Simulation summary

Formula & Space group & Case & Method & Remark & Result \\
\hline
samarium metaborate (SmB3O6) & #15 & p-type conduction & r²SCAN with spin–orbit coupling & - & Seebeck coefficient at 600 K (doping 1e+18 per cm³) 748 μV/K; Seebeck coefficient at 600 K (doping 1e+19 per cm³) 550 μV/K; Seebeck coefficient at 600 K (doping 1e+20 per cm³) 353 μV/K; Seebeck coefficient at 600 K (doping 1e+21 per cm³) 167 μV/K \\
Rb2O2 & Immm & holes & HSE06 with spin–orbit coupling & - & Seebeck coefficient at 600 K (doping 1e+18 per cm³) 722 μV/K; Seebeck coefficient at 600 K (doping 1e+19 per cm³) 524 μV/K; Seebeck coefficient at 600 K (doping 1e+20 per cm³) 328 μV/K; Seebeck coefficient at 600 K (doping 1e+21 per cm³) 152 μV/K \\
chalcopyrite cadmium tin arsenide & #122 & p-type conduction & r²SCAN with spin–orbit coupling & The undoped crystal's own electrons and holes change the coefficient by 10 μV/K or more up to 10¹⁹ per cm³ at 300 K, up to 10¹⁹ at 600 K and up to 10²⁰ at 900 K, and the second set's often at heavier doping and lower temperature too. Those values, of which some even have their sign reversed, hang on the gap, and on giving electrons and holes the same relaxation time. r2SCAN usually makes a gap too narrow. HSE06 gives these bands a gap of 0.25 eV & Seebeck coefficient at 600 K (doping 1e+18 per cm³) -43 μV/K; Seebeck coefficient at 600 K (doping 1e+19 per cm³) 159 μV/K; Seebeck coefficient at 600 K (doping 1e+20 per cm³) 180 μV/K; Seebeck coefficient at 600 K (doping 1e+21 per cm³) 79 μV/K \\
hexagonal lanthanum chloride & - & p-type conduction & r²SCAN with spin–orbit coupling & - & Seebeck coefficient at 600 K (doping 1e+18 per cm³) 787 μV/K; Seebeck coefficient at 600 K (doping 1e+19 per cm³) 589 μV/K; Seebeck coefficient at 600 K (doping 1e+20 per cm³) 391 μV/K; Seebeck coefficient at 600 K (doping 1e+21 per cm³) 198 μV/K \\
monoclinic lithium metavanadate & - & electrons in the conduction band & r²SCAN with spin–orbit coupling & The electrons are so heavy that they may hop rather than move in bands, which the calculation assumes & Seebeck coefficient at 600 K (doping 1e+18 per cm³) -812 μV/K; Seebeck coefficient at 600 K (doping 1e+19 per cm³) -613 μV/K; Seebeck coefficient at 600 K (doping 1e+20 per cm³) -415 μV/K; Seebeck coefficient at 600 K (doping 1e+21 per cm³) -220 μV/K \\
Ba4Te3Se & #65 & electrons in the conduction band & HSE06 with spin–orbit coupling & - & Seebeck coefficient at 600 K (doping 1e+18 per cm³) -578 μV/K; Seebeck coefficient at 600 K (doping 1e+19 per cm³) -380 μV/K; Seebeck coefficient at 600 K (doping 1e+20 per cm³) -192 μV/K; Seebeck coefficient at 600 K (doping 1e+21 per cm³) -60 μV/K \\
SrCaLaSbO6 & Pc & holes & HSE06 with spin–orbit coupling & The holes are so heavy that they may hop rather than move in bands, which the calculation assumes & Seebeck coefficient at 600 K (doping 1e+18 per cm³) 817 μV/K; Seebeck coefficient at 600 K (doping 1e+19 per cm³) 619 μV/K; Seebeck coefficient at 600 K (doping 1e+20 per cm³) 420 μV/K; Seebeck coefficient at 600 K (doping 1e+21 per cm³) 223 μV/K \\
cubic silver phosphate & - & p-type conduction & r²SCAN with spin–orbit coupling & The undoped crystal's own electrons and holes change the coefficient by 10 μV/K or more up to 10¹⁸ per cm³ at 600 K and up to 10²⁰ at 900 K, and the second set's often at heavier doping and lower temperature too. Those values, of which some even have their sign reversed, hang on the gap, and on giving electrons and holes the same relaxation time. r2SCAN usually makes a gap too narrow. HSE06 gives these bands a gap of 1.76 eV & Seebeck coefficient at 600 K (doping 1e+18 per cm³) 258 μV/K; Seebeck coefficient at 600 K (doping 1e+19 per cm³) 544 μV/K; Seebeck coefficient at 600 K (doping 1e+20 per cm³) 357 μV/K; Seebeck coefficient at 600 K (doping 1e+21 per cm³) 171 μV/K \\
tin monoxide (SnO) & #31 & electrons in the conduction band & HSE06 with spin–orbit coupling & - & Seebeck coefficient at 600 K (doping 1e+18 per cm³) -494 μV/K; Seebeck coefficient at 600 K (doping 1e+19 per cm³) -301 μV/K; Seebeck coefficient at 600 K (doping 1e+20 per cm³) -149 μV/K; Seebeck coefficient at 600 K (doping 1e+21 per cm³) -74 μV/K \\
β-hafnium nitride chloride & - & p-type conduction & r²SCAN with spin–orbit coupling & - & Seebeck coefficient at 600 K (doping 1e+18 per cm³) 603 μV/K; Seebeck coefficient at 600 K (doping 1e+19 per cm³) 406 μV/K; Seebeck coefficient at 600 K (doping 1e+20 per cm³) 216 μV/K; Seebeck coefficient at 600 K (doping 1e+21 per cm³) 81 μV/K \\
SnMgAg2Se4 & #82 & electrons in the conduction band & HSE06 with spin–orbit coupling & - & Seebeck coefficient at 600 K (doping 1e+18 per cm³) -342 μV/K; Seebeck coefficient at 600 K (doping 1e+19 per cm³) -162 μV/K; Seebeck coefficient at 600 K (doping 1e+20 per cm³) -53 μV/K \\
Sr5CaO6 & C2/m & electrons & r²SCAN with spin–orbit coupling & - & Seebeck coefficient at 600 K (doping 1e+18 per cm³) -610 μV/K; Seebeck coefficient at 600 K (doping 1e+19 per cm³) -412 μV/K; Seebeck coefficient at 600 K (doping 1e+20 per cm³) -220 μV/K; Seebeck coefficient at 600 K (doping 1e+21 per cm³) -68 μV/K \\
SnCu2Se2S & #36 & p-type conduction & r²SCAN with spin–orbit coupling & The undoped crystal's own electrons and holes change the coefficient by 10 μV/K or more up to 10¹⁹ per cm³ at 300 K, up to 10²⁰ at 600 K and up to 10²⁰ at 900 K, and the second set's often at heavier doping and lower temperature too. Those values, of which some even have their sign reversed, hang on the gap, and on giving electrons and holes the same relaxation time. r2SCAN usually makes a gap too narrow. HSE06 gives these bands a gap of 0.43 eV & Seebeck coefficient at 600 K (doping 1e+18 per cm³) -71 μV/K; Seebeck coefficient at 600 K (doping 1e+19 per cm³) -35 μV/K; Seebeck coefficient at 600 K (doping 1e+20 per cm³) 194 μV/K; Seebeck coefficient at 600 K (doping 1e+21 per cm³) 129 μV/K \\
AuSiP & #160 & p-type conduction & HSE06 with spin–orbit coupling & - & Seebeck coefficient at 600 K (doping 1e+18 per cm³) 800 μV/K; Seebeck coefficient at 600 K (doping 1e+19 per cm³) 601 μV/K; Seebeck coefficient at 600 K (doping 1e+20 per cm³) 403 μV/K; Seebeck coefficient at 600 K (doping 1e+21 per cm³) 206 μV/K \\
AlMg2AgSe4 & #121 & p-type conduction & r²SCAN with spin–orbit coupling & - & Seebeck coefficient at 600 K (doping 1e+18 per cm³) 794 μV/K; Seebeck coefficient at 600 K (doping 1e+19 per cm³) 595 μV/K; Seebeck coefficient at 600 K (doping 1e+20 per cm³) 397 μV/K; Seebeck coefficient at 600 K (doping 1e+21 per cm³) 198 μV/K \\
Sn3TiO8 & #71 & p-type conduction & HSE06 with spin–orbit coupling & - & Seebeck coefficient at 600 K (doping 1e+18 per cm³) 646 μV/K; Seebeck coefficient at 600 K (doping 1e+19 per cm³) 448 μV/K; Seebeck coefficient at 600 K (doping 1e+20 per cm³) 255 μV/K; Seebeck coefficient at 600 K (doping 1e+21 per cm³) 97 μV/K \\
Zn2BaO3 & #71 & electrons in the conduction band & HSE06 with spin–orbit coupling & - & Seebeck coefficient at 600 K (doping 1e+18 per cm³) -439 μV/K; Seebeck coefficient at 600 K (doping 1e+19 per cm³) -246 μV/K; Seebeck coefficient at 600 K (doping 1e+20 per cm³) -90 μV/K \\
AgRbF3 & #140 & p-type conduction & r²SCAN with spin–orbit coupling & The undoped crystal's own electrons and holes change the coefficient by 10 μV/K or more up to 10²¹ per cm³ at 300 K, up to 10²¹ at 600 K and up to 10²¹ at 900 K, and the second set's often at heavier doping and lower temperature too. Those values, of which some even have their sign reversed, hang on the overlap, and on giving electrons and holes the same relaxation time. r2SCAN can close a real gap. HSE06 gives these bands no gap & Seebeck coefficient at 600 K (doping 1e+18 per cm³) -8 μV/K; Seebeck coefficient at 600 K (doping 1e+19 per cm³) -8 μV/K; Seebeck coefficient at 600 K (doping 1e+20 per cm³) -8 μV/K; Seebeck coefficient at 600 K (doping 1e+21 per cm³) 0 μV/K \\
potassium periodate (KIO4) & #88 & p-type conduction & r²SCAN with spin–orbit coupling & The holes are so heavy that they may hop rather than move in bands, which the calculation assumes & Seebeck coefficient at 600 K (doping 1e+18 per cm³) 903 μV/K; Seebeck coefficient at 600 K (doping 1e+19 per cm³) 705 μV/K; Seebeck coefficient at 600 K (doping 1e+20 per cm³) 506 μV/K; Seebeck coefficient at 600 K (doping 1e+21 per cm³) 308 μV/K \\
PbRbPS4 & #19 & electrons in the conduction band & r²SCAN with spin–orbit coupling & - & Seebeck coefficient at 600 K (doping 1e+18 per cm³) -636 μV/K; Seebeck coefficient at 600 K (doping 1e+19 per cm³) -438 μV/K; Seebeck coefficient at 600 K (doping 1e+20 per cm³) -243 μV/K; Seebeck coefficient at 600 K (doping 1e+21 per cm³) -87 μV/K \\
Ge5Te4Se & #139 & p-type conduction & r²SCAN with spin–orbit coupling & The undoped crystal's own electrons and holes change the coefficient by 10 μV/K or more up to 10¹⁸ per cm³ at 300 K, up to 10¹⁹ at 600 K and up to 10²⁰ at 900 K, and the second set's often at heavier doping and lower temperature too. Those values hang on the gap, and on giving electrons and holes the same relaxation time. r2SCAN usually makes a gap too narrow. HSE06 gives these bands a gap of 0.25 eV & Seebeck coefficient at 600 K (doping 1e+18 per cm³) 106 μV/K; Seebeck coefficient at 600 K (doping 1e+19 per cm³) 143 μV/K; Seebeck coefficient at 600 K (doping 1e+20 per cm³) 157 μV/K; Seebeck coefficient at 600 K (doping 1e+21 per cm³) 62 μV/K \\
cubic CsSrCl3 & Pm-3m & holes & r²SCAN with spin–orbit coupling & - & Seebeck coefficient at 600 K (doping 1e+18 per cm³) 815 μV/K; Seebeck coefficient at 600 K (doping 1e+19 per cm³) 616 μV/K; Seebeck coefficient at 600 K (doping 1e+20 per cm³) 418 μV/K; Seebeck coefficient at 600 K (doping 1e+21 per cm³) 221 μV/K \\
V2Nb2BaO11 & #166 & p-type conduction & r²SCAN with spin–orbit coupling & - & Seebeck coefficient at 600 K (doping 1e+18 per cm³) 739 μV/K; Seebeck coefficient at 600 K (doping 1e+19 per cm³) 541 μV/K; Seebeck coefficient at 600 K (doping 1e+20 per cm³) 346 μV/K; Seebeck coefficient at 600 K (doping 1e+21 per cm³) 180 μV/K \\
YKO2 & #166 & p-type conduction & r²SCAN with spin–orbit coupling & - & Seebeck coefficient at 600 K (doping 1e+18 per cm³) 853 μV/K; Seebeck coefficient at 600 K (doping 1e+19 per cm³) 655 μV/K; Seebeck coefficient at 600 K (doping 1e+20 per cm³) 457 μV/K; Seebeck coefficient at 600 K (doping 1e+21 per cm³) 266 μV/K \\
Bi4CaS7 & #8 & electrons in the conduction band & HSE06 with spin–orbit coupling & - & Seebeck coefficient at 600 K (doping 1e+18 per cm³) -473 μV/K; Seebeck coefficient at 600 K (doping 1e+19 per cm³) -277 μV/K; Seebeck coefficient at 600 K (doping 1e+20 per cm³) -101 μV/K \\
ilmenite-type zinc metasilicate & - & electrons in the conduction band & r²SCAN with spin–orbit coupling & - & Seebeck coefficient at 600 K (doping 1e+18 per cm³) -454 μV/K; Seebeck coefficient at 600 K (doping 1e+19 per cm³) -261 μV/K; Seebeck coefficient at 600 K (doping 1e+20 per cm³) -98 μV/K \\
boron thiophosphate (BPS4) & #23 & p-type conduction & r²SCAN with spin–orbit coupling & - & Seebeck coefficient at 600 K (doping 1e+18 per cm³) 721 μV/K; Seebeck coefficient at 600 K (doping 1e+19 per cm³) 522 μV/K; Seebeck coefficient at 600 K (doping 1e+20 per cm³) 325 μV/K; Seebeck coefficient at 600 K (doping 1e+21 per cm³) 136 μV/K \\
Rh2Th & #194 & electrons in the conduction band & HSE06 with spin–orbit coupling & - & Seebeck coefficient at 600 K (doping 1e+18 per cm³) 9 μV/K; Seebeck coefficient at 600 K (doping 1e+19 per cm³) 9 μV/K; Seebeck coefficient at 600 K (doping 1e+20 per cm³) 7 μV/K; Seebeck coefficient at 600 K (doping 1e+21 per cm³) -10 μV/K \\
Au3AgS2 & #166 & p-type conduction & r²SCAN with spin–orbit coupling & - & Seebeck coefficient at 600 K (doping 1e+18 per cm³) 679 μV/K; Seebeck coefficient at 600 K (doping 1e+19 per cm³) 483 μV/K; Seebeck coefficient at 600 K (doping 1e+20 per cm³) 305 μV/K; Seebeck coefficient at 600 K (doping 1e+21 per cm³) 172 μV/K \\
BiBa4SbO & #107 & p-type conduction & HSE06 with spin–orbit coupling & - & Seebeck coefficient at 600 K (doping 1e+18 per cm³) 453 μV/K; Seebeck coefficient at 600 K (doping 1e+19 per cm³) 261 μV/K; Seebeck coefficient at 600 K (doping 1e+20 per cm³) 100 μV/K; Seebeck coefficient at 600 K (doping 1e+21 per cm³) 44 μV/K \\
Hf2N2Se & #194 & p-type conduction & r²SCAN with spin–orbit coupling & The undoped crystal's own electrons and holes change the coefficient by 10 μV/K or more up to 10¹⁸ per cm³ at 900 K, and the second set's often at heavier doping and lower temperature too. Those values hang on the gap, and on giving electrons and holes the same relaxation time. r2SCAN usually makes a gap too narrow. HSE06 gives these bands a gap of 1.42 eV & Seebeck coefficient at 600 K (doping 1e+18 per cm³) 540 μV/K; Seebeck coefficient at 600 K (doping 1e+19 per cm³) 346 μV/K; Seebeck coefficient at 600 K (doping 1e+20 per cm³) 176 μV/K; Seebeck coefficient at 600 K (doping 1e+21 per cm³) 69 μV/K \\
Ag2HgGeSe3S & Cm & electrons & r²SCAN with spin–orbit coupling & The undoped crystal's own electrons and holes change the coefficient by 10 μV/K or more up to 10¹⁸ per cm³ at 600 K and up to 10¹⁹ at 900 K, and the second set's often at heavier doping and lower temperature too. Those values hang on the gap, and on giving electrons and holes the same relaxation time. r2SCAN usually makes a gap too narrow. HSE06 gives these bands a gap of 0.82 eV & Seebeck coefficient at 600 K (doping 1e+18 per cm³) -235 μV/K; Seebeck coefficient at 600 K (doping 1e+19 per cm³) -140 μV/K; Seebeck coefficient at 600 K (doping 1e+20 per cm³) -58 μV/K \\